Q: What does LDA give for monoclinic TiTaIr2 (space group Pm, no. 6)?
A: The volume is 15.1 Å³ per atom.

Q: What does HSE give for hexagonal iron monosilicide (space group P6/mmm, no. 191) (fixed FeGe cell)?
A: The lowest optical phonon at the zone centre (negative if imaginary) is 159.8 cm⁻¹.

Q: What does LDA give for trigonal SrLaAg2Sb2 (space group P-3m1, no. 164)?
A: The density of states within about 0.2 eV of the Fermi level is 0.379 states/eV per atom.

Q: What does r²SCAN give for orthorhombic Th2SiGeSe2 (space group Immm, no. 71)?
A: The density is 8.346 g/cm³, the mean distance to the nearest neighbour is 2.968 Å, the mean distance from Si to its 8 nearest neighbours is 2.961 Å and the mean distance from Ge to its 8 nearest neighbours is 2.965 Å.

Task: estimate the rVV10 result for hexagonal titanium monosulfide (space group P-6m2, no. 187).
Answer: lowest optical phonon at the zone centre (negative if imaginary) 311.4 cm⁻¹

Q: What does HSE06+D3(BJ) give for Lu2IClBr4 (space group P1)?
A: The lowest optical phonon at the zone centre (negative if imaginary) is 41.84 cm⁻¹.

Q: What does r²SCAN give for trigonal TaVSiC3 (space group P3m1, no. 156)?
A: The theoretical band gap is 0.00 eV.

Q: What does OFR2 give for rhombohedral ordered In0.8Al0.2As (space group R3m, no. 160)?
A: The energy of formation is -0.35 eV per atom.

Task: estimate the LDA result for orthorhombic Mn5Ga (space group Cmmm, no. 65).
Answer: density of states within about 0.2 eV of the Fermi level 1.065 states/eV per atom, spin polarisation near the Fermi level 37.14 % and largest spin moment on one atom 2.572 μB

Task: estimate the HSE12s result for tetragonal InRh2Si (space group P4/mmm, no. 123).
Answer: density of states within about 0.2 eV of the Fermi level 0.217 states/eV per atom and mean Fermi velocity 7.616 10⁵ m/s

Task: estimate the PBE0 result for triclinic La3AuS6 (space group P-1, no. 2) (-3.6% (001) biaxial strain).
Answer: volume 25.2 Å³ per atom

Q: What does HSE03 give for cubic Ti3AlC (space group Pm-3m, no. 221) (+1.2% (001) biaxial strain)?
A: The density of states within about 0.2 eV of the Fermi level is 0.498 states/eV per atom, the energy relative to the unstrained cell is 5.017 meV/atom and the mean in-plane stress, positive in tension is 4.477 GPa.